{"formula": "MoCrO6", "sg": "Amm2", "case": "biaxial ε_∥ = +3.6%, (001) plane", "xc": "DFT (PBEsol)", "volume [Å³ per atom]": 14.2}
{"formula": "anti-CdI2-type Ti2O", "case": "biaxial ε_∥ = +1.5%, (0001) plane", "xc": "GFN1-xTB (tight binding)", "volume [Å³ per atom]": 12.8}
{"formula": "InB7N7P", "sg": "Imm2", "xc": "PBE+D3(BJ)", "volume [Å³ per atom]": 10.9}
{"formula": "Ru6MoSi6", "sg": "P6/mmm", "xc": "DFT (PBE)", "volume [Å³ per atom]": 14.3}
{"formula": "Sc7InN8", "sg": "P2/m", "case": "biaxial ε_∥ = -1.5%, (001) plane", "xc": "PET-OMat-S+D3(BJ) (machine-learned potential)", "volume [Å³ per atom]": 11.1}
{"formula": "PtNiGeSi", "sg": "P21", "case": "biaxial ε_∥ = +1%, (100) plane", "xc": "DFT (PBEsol)", "volume [Å³ per atom]": 13.9}
{"formula": "SnGeSi6", "sg": "R3m", "case": "+1.2% biaxial strain in the (0001) plane", "xc": "SevenNet-0 (machine-learned potential)", "volume [Å³ per atom]": 22.5}
{"formula": "TiHfCN", "sg": "P4/mmm", "case": "-0.8% biaxial strain in the (100) plane", "xc": "DFT (PBE)", "volume [Å³ per atom]": 11.1}